First-principles data

## Pd2Ge3 (Pnma)
DFT-HSE06 results
DOS near E$_F$ (about ±0.4 eV): 0.181 states/eV per atom

## trigonal zirconium rhodium arsenide Zr$_6$RhAs$_2$ (No. 157)
DFT-HSE06 results
DOS near E$_F$ (about ±0.4 eV): 0.596 states/eV per atom

## InAlS3 (Cmc21)
HISS results
theoretical minimum direct energy gap: 3.724 eV
hole effective mass (harmonic mean over directions): 0.970 mₑ

## PdSe6Br2 (P-1), Te substituting for Br, 1 in 6
TM results
total spin magnetic moment of the cell: 1 Bohr magnetons
maximum site-projected spin moment: 0.260 Bohr magnetons